| crystal | space group | system | theory | remark | result |
|---|---|---|---|---|---|
| nitrogen incorporated in place of oxygen in an amorphous oxide of In, Ga and Zn in the atomic ratio 1:2:1 | - | mean over sites | HISS | a learned potential made the glass; not checked against measurements, and a related check on crystals missed; a single hole may be bound too weakly | effective correlation energy U 0.35 eV |
| rhenium | No. 194 | cleavage along the (0001) plane, cut between atomic planes 2.23 Å apart | PBEsol on rescaled r2SCAN geometries | not checked against measurements; in r2SCAN the structure is unstable, or nearly so, even before it's strained; may depend on the slab's thickness | relaxed work of separation (both faces together, in the 1×1 cell) 6.00 J/m² |
| F penetration into Nb(110) | - | 1.6 F atoms/nm², from its most stable site on the surface to that up to 2.15 Å deep | rev-vdW-DF2 + harmonic transition-state theory | not checked against measurements | log10 of the rate constant in s⁻¹ (200 °C) -29.4; log10 of the rate constant in s⁻¹ (300 °C) -22.1; log10 of the rate constant in s⁻¹ (400 °C) -17.0 |
| amorphous InGaZnO4 (cooled at 3 K/ps) | - | O atom (neighbours Ga at 1.96 Å (which has 4 O), In at 2.09 Å (5 O), In at 2.17 Å (5 O), Zn at 2.25 Å (5 O); 1.8 Å from the defect) at an O vacancy (charge +2; the missing O was bonded to 2 In and 1 Ga; nearest metals In at 2.0 Å, Ga at 2.1 Å, Ga at 2.5 Å, In at 2.7 Å and Ga at 3.3 Å) | r2SCAN with half a core hole | such values missed their lab check; a learned potential made the glass | shift of the onset of the O K-edge absorption (relative to the same atom without the defect) 0.45 eV; shift of the centroid of the O K-edge absorption (relative to the same atom without the defect) -0.49 eV |